4H-SiC, C vacancy defect complexed with a Si vacancy defect, 4H polytype, charge -3, spin 1/2, on the hexagonal site of C and the quasi-cubic site of Si, about Cs symmetry, nucleus: Si with 4 C at 1.87 to 1.90 Å, 6.2 Å from the atom with the most spin, mean of 2 alike
functional: HSE06
net spin on the atom (in its Voronoi cell): 0.010 electrons
net s spin on the atom (in its PAW sphere): 0.002 electrons
net p spin on the atom (in its PAW sphere): 0.003 electrons
net d spin on the atom (in its PAW sphere): 0.001 electrons

amorphous In-Ga-Zn oxide (In:Ga:Zn = 1:1:2), O atom (neighbours Ga at 1.86 Å (which has 4 O), Zn at 1.91 Å (4 O), In at 2.13 Å (3 O); 3.41 Å from the defect) at an O vacancy (charge 0; the missing O was bonded to 1 In, 1 Ga and 2 Zn; nearest metals In at 1.5 Å, Zn at 2.2 Å, Zn at 2.3 Å, Ga at 2.7 Å and Zn at 3.5 Å)
functional: r²SCAN with half a core hole
remark: such values missed their lab check; a learned potential made the glass
shift of the onset of the O K-edge absorption (relative to the same atom without the defect): 0.67 eV
shift of the centroid of the O K-edge absorption (relative to the same atom without the defect): 0.03 eV